Simulation summary

Tris(acetylacetonato)iridium adsorbed on a full inhibitor layer of (dimethylamino)trimethylsilane (bound by SiMe3(NMe2) + H* → SiC3H9* + C2H7N; 2.8 per nm²), less one molecule per cell, on a-SiO2 with a surface OH coverage of 4.1 per nm² (1.45 nm² surface unit cell, gas-phase pressure of 10 Pa) was studied in transition-state theory on r2SCAN+rVV10 (remark: not checked against measurements; one patch of a glass that a learned potential made; the slab has a lower form; with estimated vibrations), where its log10 of the equilibrium fractional coverage of the molecular (non-dissociated) precursor state at 250 °C, ignoring its reactions equals -8.3.
Within transition-state theory on r2SCAN+rVV10, bis(ethylcyclopentadienyl)ruthenium adsorbed on a full inhibitor layer of methanesulfonic acid (bound by MeSO3H → CH3SO3* + ½ H2; 5.7 per nm²) on clean Ru(0001) (1.57 nm² surface unit cell, gas-phase pressure of 10 Pa) (remark: not checked against measurements; the reference layer relaxed to a lower form; with estimated vibrations) is found to have a log10 of the equilibrium fractional coverage of the molecular (non-dissociated) precursor state at 250 °C, ignoring its reactions of -7.1.
RuO4 adsorbed on a full inhibitor layer of benzotriazole (bound by benzotriazole + NH2* → C6H4N3* + NH3; 3.4 per nm²) on a-Si3N4 slab terminated by NH2 (4.3 nm⁻²) and NH (4.3 nm⁻²) (1.16 nm² surface unit cell, gas-phase pressure of 10 Pa) was studied in transition-state theory on optB88-vdW//r2SCAN+rVV10 (remark: not checked against measurements; one patch of a glass that a learned potential made; the slab has a lower form; with estimated vibrations), where its log10 of the equilibrium fractional coverage of the molecular (non-dissociated) precursor state at 250 °C, ignoring its reactions equals -4.7.
Within transition-state theory on optB88-vdW//r2SCAN+rVV10, tris(dimethylamino)silane adsorbed on a full inhibitor layer of (dimethylamino)trimethylsilane (bound by SiMe3(NMe2) → SiC5H14N* + ½ H2; 2.0 per nm²), less one molecule per cell, on bare W(110) (1.48 nm² cell, gas at 10 Pa) (remark: not checked against measurements; with estimated vibrations) is found to have a log10 of the equilibrium fractional coverage of the molecular (non-dissociated) precursor state at 250 °C, ignoring its reactions of -3.8.
Within transition-state theory on r2SCAN+rVV10, tricarbonyl(trimethylenemethane)ruthenium adsorbed on a full inhibitor layer of acetylacetone (enol) (bound by Hacac → C5H7O2* + ½ H2; 3.4 per nm²), less one molecule per cell, on bare (100) face of TiN (1.78 nm² surface unit cell, gas-phase pressure of 10 Pa) (remark: not checked against measurements; its electronic state is in doubt; with estimated vibrations) is found to have a log10 of the equilibrium fractional coverage of the molecular (non-dissociated) precursor state at 250 °C, ignoring its reactions of -10.7.